Simulation summary

1. In2Ta3Cl9 in C2/m: r²SCAN+rVV10 elastic modulus c44 9.6 GPa, elastic modulus c55 3.3 GPa, elastic modulus c66 16.7 GPa, elastic modulus c15 -0.6 GPa, elastic modulus c25 -0.1 GPa, elastic modulus c35 -1.9 GPa
2. chromium molybdenum telluride (CrMoTe₄) in #1: r²SCAN+rVV10 elastic modulus c11 42.1 GPa, elastic modulus c12 22.8 GPa, elastic modulus c13 24.6 GPa, elastic modulus c22 73.8 GPa, elastic modulus c23 12.1 GPa, elastic modulus c33 80.2 GPa